{"compound": "MgIn3Bi2", "space_group": "I41/amd", "method": "r²SCAN+rVV10", "N(EF) [per eV per atom]": 0.41}
{"compound": "C9H10CuN6O", "space_group": "P-1", "method": "r²SCAN+rVV10", "n(N 2p) per atom summed over filled states": 3.3, "VBM-referenced center of mass of the occupied N 2p partial DOS [eV]": -4.90, "n(H 1s) per atom summed over filled states": 0.6, "VBM-referenced center of mass of the occupied H 1s partial DOS [eV]": -5.84}
{"compound": "BaIr2Ge2", "space_group": "I4/mmm", "method": "DFT-r2SCAN", "Ba 5d partial density of states at the Fermi level per eV per Ba atom": 0.13, "Ir 5d partial density of states at the Fermi level per eV per Ir atom": 0.20, "Ge 4s partial density of states at the Fermi level per eV per Ge atom": 0.040, "Ge 4p partial density of states at the Fermi level per eV per Ge atom": 0.16}
{"compound": "Sr2Ir4Ga3Ge", "space_group": "P-4m2", "method": "DFT-r2SCAN", "n(Ir 5d) per atom summed over filled states": 8.2, "occupied Ir 5d band centre relative to EF [eV]": -2.46, "n(Ga 4s) per atom summed over filled states": 1.3, "occupied Ga 4s band centre relative to EF [eV]": -6.94, "n(Ga 4p) per atom summed over filled states": 2.2, "occupied Ga 4p band centre relative to EF [eV]": -3.26}